Compound & Space group & System & Method & Remark & Result \\
\hline
MgY2Sc & - & thin film exposing the (110) face, ~7 Å thick, outermost Mg replaced by Al & PBEsol & - & WF 3.15 eV \\
3R-YCuO2 & - & Rh replacing Cu, Rh doping level: 25% & GAM & doubtful: differences from other cells or methods may come from unequal k-meshes, smearings or other settings & maximum local spin moment 1.601 Bohr magnetons \\
Sr5Bi3O & Fmmm, #69 & - & HSEsol & doubtful: the cell's symmetry or starting geometry may have kept it from a lower structure & electronic density of states near the Fermi level (within about 0.4 eV) 0.243 states/eV per atom \\
RhPt3(110) & P4/mmm, #123 & d_slab = 3.9 Å & TASK & - & WF 5.47 eV \\
Ti3W4 & R-3m & - & PET-OMAD-S (machine-learned potential) & without LO-TO splitting & highest Γ-point phonon frequency 277 cm-1 \\
Y2NiGe3 & P6/mmm & neutral Ni vacancy, 24-atom cell, from the pure elements & HSE06 & doubtful: it includes the strain energy of another functional's geometry & ΔEf 1.08 eV \\
Fe3As & P63/mmc & - & LDA & - & net magnetic moment μ 1.37 μB per atom \\
In5GaSe3S3 & Cm & sheet, 2 layers & rVV10 & - & E_vac − E_VBM 5.95 eV \\
MgAu4CuAl2(10-10) & R-3m, #166 & d_slab = 3.9 Å & HSE06 & doubtful: it includes the strain energy of another functional's geometry & surface energy per unit area 1.02 J m⁻² \\
SrS (strontium monosulfide) & - & thin film exposing the (001) face, ~15 Å thick, outermost Sr replaced by Cd & BLYP & - & E_vac − E_VBM 5.79 eV \\
CsRbNa4As2 & Pmm2 & - & HSE06 & - & computed band gap Eg 0.61 eV \\
Al4GaSb3Se3 & Pmm2, #25 & - & r2SCAN & - & electron effective mass 0.22 m₀ \\
Cs2MgSnTe4(100) & I-42m, #121 & d_slab = 9.0 Å & HSE06 & - & ⟨dNN⟩ 3.019 Å; film thickness t from the outermost nuclear positions 7.662 Å; closest atom–atom distance 2.750 Å \\
Sr3MgAg8 & Cm & neutral Ag vacancy (site 2 of 4), 36-atom cell, from the pure elements & optB88-vdW & doubtful: it includes the strain energy of another functional's geometry & ΔEf 1.08 eV \\
CsGdS2 & R-3m & Rb substituting for Cs, 1 in 7 & PBEsol & - & total magnetic moment per cell 49 Bohr magnetons; maximum local spin moment 6.927 Bohr magnetons \\
ScPtGe(001) & Pnma, #62 & d_slab = 3.7 Å & WC & doubtful: it includes the strain energy of another functional's geometry & surface energy per unit area 1.74 J m⁻² \\
Y3Sb2Te(10-10) & P-3m1, #164 & d_slab = 11.2 Å & BLYP & - & electronic density of states near the Fermi level (within about 0.2 eV) 0.658 states/eV per atom \\
L12 MnPd3(111) & Pm-3m, #221 & d_slab = 11.1 Å & MACE-MPA-0 (machine-learned potential) & - & surface energy per unit area 1.40 J m⁻² \\
Ba2Pt4NiGe3 & P-4m2, #115 & - & PBEsol & - & electronic density of states near the Fermi level (within about 0.4 eV) 0.758 states/eV per atom \\
Ti2InN(10-10) & P6_3/mmc, #194 & d_slab = 10.6 Å & r2SCAN & - & WF 3.65 eV \\
ordered Sc0.4In0.4Ga0.2N(010) & Immm, #71 & d_slab = 6.8 Å & sX-LDA & - & computed direct gap Eg,dir 1.388 eV \\
InGaZnO4 & R3m & Fe substituting for Ga, 1 in 7 & r2SCAN & - & substitution energy 1.24 eV \\
HfGe(010) & Cmcm, #63 & d_slab = 10.0 Å & r2SCAN & - & electronic density of states near the Fermi level (within about 0.2 eV) 0.536 states/eV per atom \\
CsPb2F5 & I4/mmm, #139 & neutral interstitial O atom, 32-atom cell, chemical potentials of the pure elements & r2SCAN & - & ΔEf 1.38 eV \\